DFT results

In₄GaAs₄Sb(100) slab [No. 44], 8.6 Å thin film by SevenNet-l3i5 (machine-learned potential) → surface energy 0.4 J/m2
Mg-Nb-Cu compound Mg₁₄NbCu [No. 187], neutral H at an interstitial site (Hᵢ), 48-atom cell, μi = μi(pure element) by DFT (r2SCAN) → formation energy -0.3 eV
MgRh2Si [Cmcm], (001) surface, 10.5 Å film by WC → work function 4.1 eV
TiRu2Si, (110) film, about 15 Å thick, with Ge for the outermost Si by WC → theoretical band gap 0.0 eV
Mn3Al9Si [P63/mmc] by DFT (LDA) (remark: doubtful: the moment doesn't fit the electron count, so bands are partly filled on this k-mesh) → theoretical gap between filled and empty levels 0.000 eV
Hf-Ag-Cu compound Hf₂AgCu [No. 99], neutral Cu vacancy (V(Cu)), 32-atom cell, μi = μi(pure element) by DFT (PBEsol) → formation energy 1.1 eV
Ta4Mn6NiAu [P-3m1] by DFT (PBEsol) → longitudinal speed of sound in a polycrystal 5.558 km/s, transverse speed of sound in a polycrystal 2.922 km/s, elastic Debye temperature 412.1 K
Cu₃NiTe₂Se₂ [No. 35] by hybrid DFT (HSE06) → highest zone-centre vibration of the computed cell 247.7 cm⁻¹
lanthanum iron germanide La₂FeGe₄ [No. 38], (010) surface, 8.7 Å thin film by hybrid DFT (HSE06) → theoretical band gap 0.0 eV
tantalum molybdenum nitride Ta₂MoN₃ [No. 187], C replacing N (C(N)) (next to 6 Ta), substitution level 1/12 by r2SCAN+rVV10+SOC → substitution energy 1.0 eV
Sc-Au-Ga compound ScAu₈Ga₂ [No. 2], (100) surface, 9.9 Å thin film by DFT (PBEsol) → mean distance to the nearest neighbour 2.641 Å, distance between the film's outermost nuclei 8.864 Å, shortest distance between two atoms 2.548 Å
Mn₂GeBr₆ [No. 12] by rMS-RPBEl (remark: doubtful: it includes the strain energy of another functional's geometry) → formation energy -0.8 eV/atom
magnesium lanthanum copper silicide MgLa₂Cu₄Si₃ [No. 21], Al replacing Si (Al(Si)) (5-fold site), substitution level 1/9 by DFT (r2SCAN) → density of states within about 0.4 eV of the Fermi level 0.456 states/eV per atom
Ti2MoAu [Fm-3m], neutral Au-on-Ti antisite, 32-atom cell by r2SCAN+SOC → density of states within about 0.4 eV of the Fermi level 0.746 states/eV per atom
hafnium niobium nitride HfNb₂N₃ [No. 187] by hybrid DFT (HSE06) → density of states within about 0.4 eV of the Fermi level 0.216 states/eV per atom
FeCo2Ni [P4mm], (110) surface, 7.0 Å film by DFT (PBEsol) → work function 4.8 eV
nickel tantalate (NiTa₂O₆) [No. 136] by r2SCAN+rVV10 → theoretical widest gap near the Fermi level 2.400 eV, theoretical gap between filled and empty levels 2.400 eV
Rb2TeBr4I2 [I4/m], neutral Te-on-I antisite, 36-atom cell by DFT (r2SCAN) → mean outward shift of the defect site's first shell of neighbours -0.178 Å, largest shift of a host atom 0.178 Å
WSSe [Pnnm], sheet, 3 layers by rev-vdW-DF2 (remark: doubtful) → electron effective mass 0.56 m_e
PbSn2S3 [P-3m1], (11-20) surface, 8.2 Å film by DFT (LDA) (remark: doubtful: it includes the strain energy of another functional's geometry) → surface energy 0.4 J/m2
martensitic NbCo₂Sn, neutral Nb vacancy (V(Nb)) (14-fold site), 32-atom cell, μi = μi(pure element) by MACE-MPA-0 (machine-learned potential) → formation energy 0.9 eV
Cr-Fe compound Cr₃Fe [No. 166], (0001) surface, 6.4 Å thin film by MACE-MPA-0 (machine-learned potential) → surface energy 3.1 J/m2
TiNbCSn [P-3m1], neutral Nb vacancy, 32-atom cell by r2SCAN+SOC → density of states within about 0.4 eV of the Fermi level 0.469 states/eV per atom
Hf₃S₅Te [No. 156], Bi replacing Te (Bi(Te)), substitution level 1/4 by rev-vdW-DF2 (remark: doubtful: it includes the strain energy of another functional's geometry) → substitution energy 1.2 eV